crystal & space group & case & method & remark & result \\
\hline
La$_6$IrSn$_2$ & P$\bar{6}$2m, hexagonal & (10$\bar{1}$0)-oriented surface, 22.0-Å-thick slab & HISS & - & electronic DOS in a window of about ±0.2 eV centered on the Fermi energy 0.735 states/eV per atom \\
HfCu$_2$In & - & (110)-oriented film, ca. 9 Å thick, outermost copper exchanged for nickel & HSE & - & electronic DOS in a window of about ±0.2 eV centered on the Fermi energy 0.475 states/eV per atom \\
YCo$_2$Ga$_2$ & I4/mmm, tetragonal & (100)-oriented surface, 4.0-Å-thick slab & v2-sregTM & - & electronic DOS in a window of about ±0.2 eV centered on the Fermi energy 1.016 states/eV per atom; DOS spin polarization near E$_F$ -47.84 %; highest spin magnetic moment among all atomic sites 1.011 Bohr magnetons \\
LaRhAsO & P4/nmm, tetragonal & (100)-oriented surface, 6.1-Å-thick slab & AM05 & - & electronic DOS in a window of about ±0.2 eV centered on the Fermi energy 0.517 states/eV per atom \\
Hf$_3$PtS$_4$Te$_4$ & P2/m, monoclinic & isolated sheet, 2 ML & r2SCAN+D3(BJ) & - & electronic DOS in a window of about ±0.2 eV centered on the Fermi energy 0.276 states/eV per atom \\
MnFeAl & P4/nmm & (100) surface, 5.6 Å film & GGA-PBEsol & - & electronic DOS in a window of about ±0.2 eV centered on the Fermi energy 0.941 states/eV per atom; DOS spin polarization near E$_F$ -7.16 %; highest spin magnetic moment among all atomic sites 3.178 Bohr magnetons \\
ZrRhAu & I4mm & (110) surface, 12.1 Å film & GGA-PBEsol & - & electronic DOS in a window of about ±0.2 eV centered on the Fermi energy 0.647 states/eV per atom \\
LuNi & - & (010)-oriented film, ca. 8 Å thick, outermost lutetium exchanged for scandium & r²SCAN & - & electronic DOS in a window of about ±0.2 eV centered on the Fermi energy 0.767 states/eV per atom \\
YZrCu$_2$Ga$_2$ & P$\bar{6}$m2, hexagonal & - & optB88-vdW & - & electronic DOS in a window of about ±0.2 eV centered on the Fermi energy 0.791 states/eV per atom \\
CrPdP & P$\bar{6}$2m, hexagonal & - & HSE & - & electronic DOS in a window of about ±0.2 eV centered on the Fermi energy 0.135 states/eV per atom; DOS spin polarization near E$_F$ -12.36 %; highest spin magnetic moment among all atomic sites 3.478 Bohr magnetons \\
CoNiCu$_3$ & R3m, rhombohedral & - & SOGGA & - & electronic DOS in a window of about ±0.2 eV centered on the Fermi energy 0.810 states/eV per atom; DOS spin polarization near E$_F$ -40.37 %; highest spin magnetic moment among all atomic sites 1.588 Bohr magnetons \\
Sr$_2$PtZn & P2$_1$/m, monoclinic & (100)-oriented surface, 5.8-Å-thick slab & GGA-PBEsol & - & electronic DOS in a window of about ±0.2 eV centered on the Fermi energy 0.533 states/eV per atom \\
GeTiTe$_3$ & R$\bar{3}$, rhombohedral & - & rMS-RPBEl & - & electronic DOS in a window of about ±0.2 eV centered on the Fermi energy 0.616 states/eV per atom; highest spin magnetic moment among all atomic sites 0.511 Bohr magnetons \\
La$_4$InGa$_3$ & R$\bar{3}$m, rhombohedral & (11$\bar{2}$0)-oriented surface, 5.3-Å-thick slab & HSE12s & doubtful: the cells may differ in a second way, such as a distortion that only some of them made, so their differences needn't come from the stated change & electronic DOS in a window of about ±0.2 eV centered on the Fermi energy 0.754 states/eV per atom \\
TiMoAl$_2$ & Imm2, orthorhombic & - & HSE & doubtful: the average over energy may be far from the value at the Fermi level itself, and can even change the other way & electronic DOS in a window of about ±0.2 eV centered on the Fermi energy 0.455 states/eV per atom \\
Ag4Cu & C2/m & - & GGA-PBEsol & - & electronic DOS in a window of about ±0.2 eV centered on the Fermi energy 0.263 states/eV per atom \\